{"compound": "hexagonal La2O3", "space_group": "P-3m1, trigonal", "system": "Al-Al pair (Al_{La}–Al_{La}), charge +1, spin 1/2, about C1 symmetry, nucleus: O with 4 La at 2.37 to 2.48 Å, 2.96 Å from the atom with the most spin", "method": "DD-PBE0 on HSE06 geometries", "isotropic ¹⁷O hyperfine constant A_iso [MHz]": -2.98, "¹⁷O anisotropic hfi parameter (A∥ − a)/2 [MHz]": -4.50, "¹⁷O C_Q [MHz]": -0.68, "local spin population from Voronoi analysis [electrons]": 0.024}
{"compound": "rutile SnO2", "system": "Mo atom occupying a Sn lattice site, charge 0, spin 1, about C2h symmetry, nucleus: Mo with 6 O at 2.01 to 2.06 Å, part of the defect and with the most spin", "method": "r²SCAN on HSE06 geometries", "remark": "transition-metal guests' couplings missed their lab check; the orbital term is left out, and may be large", "isotropic ⁹⁵Mo hyperfine coupling a [MHz]": 70.7, "anisotropic ⁹⁵Mo hyperfine constant b (A∥ = a + 2b) [MHz]": -13.0}
{"compound": "gaseous Ga(MeCp)", "system": "name: (methylcyclopentadienyl)gallium", "method": "G0W0@ωB97X-D3(BJ)//ωB97X-D3(BJ)", "remark": "not checked against measurements", "ionisation energy of occupied level 2, counted from the highest, degenerate levels grouped [eV]": 8.8, "ionisation energy of occupied level 3, counted from the highest, degenerate levels grouped [eV]": 8.9, "ionisation energy of occupied level 4, counted from the highest, degenerate levels grouped [eV]": 12.5, "ionisation energy of occupied level 5, counted from the highest, degenerate levels grouped [eV]": 12.8, "ionisation energy of occupied level 6, counted from the highest, degenerate levels grouped [eV]": 13.4, "ionisation energy of occupied level 7, counted from the highest, degenerate levels grouped [eV]": 13.9}
{"compound": "planar-constrained hexagonal h-BeO with 41.7% of the cations replaced by Zn", "system": "stress-free, one quasi-random Be28Zn20O48 cell", "method": "r²SCAN+rVV10", "average Bader charge per Be atom [e]": 1.76, "average Bader charge per Zn atom [e]": 1.31, "average Bader charge per O atom [e]": -1.57}
{"compound": "the aqueous reaction Si(NH2)3(NHSiF3) + H2O → Si(NH2)4 + SiF3(OH)", "system": "undissociated molecules at 1 mol/L in pure water, no explicit solvent", "method": "PBE0-D3(BJ)/SMD//B3LYP-D4", "remark": "checked against only a few measurements", "Gibbs free energy change for the reaction at 25 °C [kJ mol⁻¹]": -16.4}
{"compound": "hydroxylated MgO(111), with 13.1 bridging OH per nm²", "system": "gain peak (mostly the O-H stretch of weakly hydrogen-bonded OH bonded to three Mg) in the infrared difference spectrum (after less before, reacting groups only, field normal to the surface, 20 cm-1 line width) of the step O-H* + Hf(NMe2)4 → O-Hf(NMe2)3* + HNMe2, 0.9 nm² cell", "method": "r²SCAN+rVV10", "remark": "such values missed their lab check in r2SCAN+rVV10; the product may have lower forms", "ν̃_harm [cm⁻¹]": 3891}
{"compound": "silicon dangling bond with three oxygen back bonds near the interface between SiO2 and Si(001) (model 2)", "system": "2.6 Å into the amorphous SiO2 from interface 1, total charge 0, reaction: Si• + H2O → Si-OH + H", "method": "r2SCAN", "remark": "one path at one site in one model; the bonds that change differ from those named; not checked against measurements", "relative energy of the transition state (zero: separated neutral dangling bond and H2O gas molecule) [eV]": 0.16}
{"compound": "a single Co adatom on Co(0001) with Cr in a quarter of its top layer", "method": "RPBE", "remark": "the added element's arrangement is assumed", "minimum adatom–Co distance at the TS of the lowest-barrier hop [angstrom]": 2.20, "transition-state height above the clean surface's topmost atom, for the lowest-barrier hop [angstrom]": 1.61, "QTAIM (Bader) charge at the saddle point of the lowest-barrier hop [e]": -0.05, "unsigned Hirshfeld spin moment of the adatom in the transition state for the easiest hop [μB]": 1.87}
{"compound": "β-Si3N4(0001) with 6.0 NH2 and 6.0 NH per nm²", "system": "etch step (*N)2(*NH)SiF + HF(g) → (*N)2SiF2···*NH2 (HF adding across the Si-N back bond (to *NH), with a neighbouring group of the surface as the proton's relay), 1.50 nm² cell", "method": "r²SCAN+rVV10", "ΔZPE of adsorption before reaction [eV]": 0.05}
{"compound": "gaseous GeMe3(NiPr2)", "system": "name: (diisopropylamino)trimethylgermane", "method": "binary-encounter-Bethe (BEB) theory on Hartree-Fock orbitals with an ωB97M-V threshold", "remark": "not checked against measurements", "E(σ_max) for electron-impact ionization [eV]": 74}
{"compound": "pristine Mo(110)", "system": "band of the umbrella of CH3 bonded to C (mixed with the antisymmetric deformation of CH3 bonded to C; the lower in wavenumber of 2 such; one mode per cell) at the reacting site before the step Et* → CH2=CH2* + H* (earlier: Et is adsorbed alone), 1.1 nm² cell", "method": "r²SCAN+rVV10", "remark": "not checked against measurements", "out-of-plane IR intensity per cell [km/mol]": 3.9}
{"compound": "F on O's site in amorphous Ga-Zn oxide (Ga:Zn = 1:1)", "system": "mean over 4 sites with 1 Ga + 2 Zn around the defect's anion", "method": "HSE06", "remark": "a learned potential made the glass; not checked against measurements; a lower hop is often missed; one hop doesn't show how mobile it is", "minimum hopping barrier E_b of F in charge state +1 [eV]": 1.64}
{"compound": "OH adsorbed on AlN(10-10), with one OH on each top Al and one H on each top N", "system": "coverage 1.08 per nm², reacted: OH2 (with H from the surface, unbound)", "method": "RPBE-D3//r²SCAN+rVV10", "remark": "not checked against measurements; the surface is metastable, as it has a lower form; other products may be lower", "reactive adsorption energy from the gas (negative if exothermic) [eV]": -0.95}
{"compound": "SiH2I2(a) → SiH2I(a) + I(a) on Si-terminated NbSi2(10-12) predosed to a coverage of 16.3 F atoms/nm²", "system": "1.53 nm² cell", "method": "r²SCAN+rVV10//rev-vdW-DF2", "remark": "the same calculation in rev-vdW-DF2 missed its lab check on clean surfaces' barriers; the surface itself rearranges; the layer rearranges into a higher form than its reference, and a lower one may exist; an adsorbed state may be short-lived; the layer has a lower arrangement that the search missed; may include a further rebuilding of the surface; only an estimate, as no saddle converged", "E_TS − E(separately adsorbed products) [eV]": 1.32}
{"compound": "amorphous phase of In-Ga-Zn-O with 3:2:1 cation stoichiometry", "system": "O atom (neighbours Ga at 1.88 Å (which has 4 O), Zn at 1.97 Å (4 O), In at 2.05 Å (5 O); 2.72 Å from the defect) at an O vacancy (charge 0; the missing O was bonded to 1 In and 2 Ga; nearest metals Ga at 1.5 Å, In at 1.9 Å, Ga at 2.2 Å, Ga at 3.4 Å and Ga at 3.5 Å), 1 eV broadening, energy scale calibrated to ZnO's measured peak", "method": "LAK with a full core hole on r²SCAN geometries", "remark": "such values missed their lab check; a learned potential made the glass", "O K-edge XANES onset energy at σ = 0.25 Mb [eV]": 531.42, "center of gravity of the O K-edge absorption from 528 to 548 eV [eV]": 538.62, "photon energy at the only peak of the oxygen K-edge X-ray absorption spectrum [eV]": 533.8}
{"compound": "cubic Y2O3", "system": "Ca-N pair (Ca_{Y}–N_{O}), charge +1, C1 symmetry", "method": "r2SCAN", "d(N–O) at the defect [angstrom]": 1.401, "net spin magnetic moment [μB]": 1}
{"compound": "non-crystalline In-Zn oxide of metal composition In:Zn = 5:1", "system": "In atom (bonded to 6 O; 3.75 Å from the defect) at an O vacancy with one H 2.3 Å away (charge -1; as H on metal; the missing O was bonded to 1 In and 2 Zn; the metals nearest to the vacant site are Zn at 1.5 Å, Zn at 1.6 Å, In at 1.8 Å, In at 3.0 Å and In at 3.7 Å)", "method": "LAK on r²SCAN geometries", "remark": "such values missed their lab check, which had only other elements; a learned potential made the glass; it may ionize in a larger cell; metals trap two of the electrons, and in HSE06 such forms are almost never as stable as charge +1", "C_Q(¹¹⁵In) [MHz]": 173}
{"compound": "gas-phase dissociative electron attachment e⁻ + GeMe3(NiPr2) → GeMe2(NiPr2) + CH3⁻", "method": "ωB97M-V//ωB97X-D3(BJ)", "remark": "not checked against measurements", "thermochemical threshold at 0 K [eV]": 3.23}
{"compound": "a single C adatom on Au(100)", "method": "transition-state theory on PBEsol with r²SCAN+rVV10's prefactor", "remark": "the same calculation in r2SCAN+rVV10 missed its lab check on barriers", "single-path hopping rate in the most favourable direction at 25 °C [s⁻¹]": 5.5, "single-path hopping rate in the most favourable direction at 100 °C [s⁻¹]": 1400, "single-path hopping rate in the most favourable direction at 250 °C [s⁻¹]": 750000, "single-path hopping rate in the most favourable direction at 400 °C [s⁻¹]": 2.4e+07}
{"compound": "AlH(CH3)2 on Al/Cu-terminated θ-CuAl2(101)", "method": "rev-vdW-DF2", "remark": "this method missed its lab check on binding energies", "ΔG of adsorption at 200 °C and a pressure of 10 Pa, harmonic adsorbate model [eV]": -0.09, "ΔG of adsorption at 300 °C and a pressure of 10 Pa, harmonic adsorbate model [eV]": 0.17, "ΔG of adsorption at 400 °C and a pressure of 10 Pa, harmonic adsorbate model [eV]": 0.42}
{"compound": "regular As-As bond with added NH near the interface of Al2O3 on As-terminated GaAs(001)", "system": "1.0 Å into the GaAs from interface 1, the upper As-terminated (001) face of GaAs against Al2O3", "method": "HSE06", "remark": "one site in one model; the passivant doesn't stay bonded at the defect; the defect moves or rebonds away from this site", "net spin moment of the cell at charge 0 [μB]": 0.00}
{"compound": "single Bi adatom on clean NiAl(110)", "method": "transition-state theory on RPBE with r²SCAN+rVV10's prefactor", "remark": "the same calculation in r2SCAN+rVV10 missed its lab check on barriers", "single-path hopping rate in the most favourable direction at 25 °C [s⁻¹]": 270000, "single-path hopping rate in the most favourable direction at 100 °C [s⁻¹]": 6.4e+06, "single-path hopping rate in the most favourable direction at 250 °C [s⁻¹]": 2.3e+08, "single-path hopping rate in the most favourable direction at 400 °C [s⁻¹]": 1.7e+09}
{"compound": "amorphous phase of In-Ga-Zn-O with 2:1:3 cation stoichiometry", "system": "O atom (bonded to 1 In and 2 Zn; 3.57 Å from the defect) at an O vacancy holding one H (charge -1; as H on metal; the missing O was bonded to 2 In and 2 Zn; nearest metals Zn at 1.5 Å, In at 1.7 Å, Zn at 2.1 Å, In at 2.5 Å and In at 3.5 Å)", "method": "r2SCAN", "remark": "such values missed their lab check; a learned potential made the glass; it may ionize in a larger cell; metals trap two of the electrons, and in HSE06 such forms are almost never as stable as charge +1", "¹⁷O quadrupole coupling constant (C_Q) [MHz]": 3.18, "η_Q": 0.60}
{"compound": "single bismuth adatom on the bare NiSi(010) surface indexed in the Pnma setting with b as the smallest lattice parameter", "method": "rev-vdW-DF2", "remark": "the same calculation in r2SCAN+rVV10 missed its lab check on barriers; the thin slab distorts; the surface is metastable, as it has a lower form", "E_a for hopping along the second-fastest diffusion direction [eV]": 0.601}
{"compound": "bare (-111) surface of monoclinic HfO2", "system": "N atom (in C2H6N; bonded to 2 C, and to Hf of the surface) of the adsorbed product of the step Sn(NMe2)4 → Sn(NMe2)3* + NMe2*, coverage 0.76 per nm²", "method": "HSE06 ΔSCF on r²SCAN+rVV10 geometries", "remark": "its lab check passed, but had no case like this; the product may have lower forms", "N 1s binding energy (referenced to the vacuum level of the adsorbate-free surface, calibrated to one measured line) [eV]": 402.14}
{"compound": "bare Rh(111) surface", "system": "surface Rh atom (bonded to 9 Rh, and to C of the adsorbate; level with the adsorbate-free surface's top heavy atom; one of 3 alike) beside the adsorbed product of the step Pt(MeCp)Me3 → Pt(MeCp)Me2* + Me*, coverage 1.01 per nm²", "method": "PBEsol ΔSCF on r²SCAN+rVV10 geometries", "remark": "its lab check passed, but had no case like this; the product may have lower forms", "BE(Rh 3d5/2) relative to the Fermi edge with single-line experimental calibration [eV]": 306.93, "E_B(Rh 3d5/2) − E_B(substrate Rh 3d5/2) [eV]": -0.29}
{"compound": "InP", "system": "B-H pair (B_{In}–H_{i}), charge 0, spin 1/2, about C3v symmetry, nucleus: P with 4 In at 2.55 to 2.56 Å, 4.02 Å from the atom with the most spin, mean of 3 alike", "method": "HSE06", "remark": "this charge is never the stable one", "local spin population from Voronoi analysis [electrons]": 0.024, "atomic s spin population ρ_s (PAW sphere) [electrons]": 0.002, "net p-electron spin within the atom's projector augmented-wave sphere [electrons]": 0.012}
{"compound": "monoclinic Ga2O3", "system": "Be-Ge pair (Be_{Ga}–Ge_{Ga}), charge +1, spin 1/2, on the Ga site with 4 O at a mean 1.84 Å and the Ga site with 4 O at a mean 1.84 Å, about C1 symmetry, nucleus: Ga with 6 O at 1.91 to 2.12 Å, 2.12 Å from the atom with the most spin", "method": "DD-PBE0 on HSE06 geometries", "⁶⁹Ga quadrupolar coupling constant C_Q [MHz]": 23.9, "local spin population from Voronoi analysis [electrons]": -0.006}
{"compound": "Al(C2H5)3* on Al-terminated Al3Ti(110) precovered with 17.1 Al*/nm²", "system": "1.4 nm² cell", "method": "rev-vdW-DF2", "shortest Al(adsorbate)–Al(surface) bond length [angstrom]": 2.86, "max. Al-C bond length (adsorbate) [angstrom]": 2.02, "d_C–C of the adsorbed species [angstrom]": 1.53}
{"compound": "SiF2(NH2)2 + NH3 → SiF(NH2)3 + HF (gas-phase protonolysis)", "method": "CCSD(T)//ωB97X-D3(BJ)", "heat of reaction ΔH at 298 K [kJ mol⁻¹]": 90.8}
{"compound": "Ti(NMe2)4 adsorbed on Si(110), with one H on each top Si atom", "system": "coverage 0.80 per nm², intact", "method": "rev-vdW-DF2//r²SCAN+rVV10", "remark": "not checked against measurements", "electronic adsorption energy ΔE_ads, exothermic negative [eV]": -0.54}
{"compound": "germanium dangling bond back-bonded to three germanium atoms near the interface of HfO2 with Ge(001)", "system": "0.7 Å into the Ge from interface 2, the lower (001) face of Ge against HfO2, total charge 0, reaction: Ge• + HF → Ge-F + H", "method": "r2SCAN", "remark": "one path at one site in one model; the released atom ends up bonded, not free; not checked against measurements", "initial-state energy, E_IS, with the lone neutral dangling bond and HF in the gas phase as the energy zero [eV]": -0.78, "relative energy of the transition state (zero: separated neutral dangling bond and HF gas molecule) [eV]": -0.71}